Calculated properties

Zn3Mg2O5 in R3m (-3% strain applied along the [0001] axis) was studied in DFT (PBEsol), where its hole effective mass (harmonic mean over directions) equals 0.824 m_e.
Within DFT (LDA), alpha-silicon nitride in P31c is found to have a hole effective mass (harmonic mean over directions) of 1.371 m_e.
Within DFT (PBEsol), LiCaHSnO4 in P2_1 (remark: doubtful) is found to have a hole effective mass (harmonic mean over directions) of 2.148 m_e.
ZrHf3O8 in I-42m (-1.2% equibiaxial strain in (100)) was studied in DFT (PBE) (remark: doubtful), where its hole effective mass (harmonic mean over directions) equals 1.562 m_e.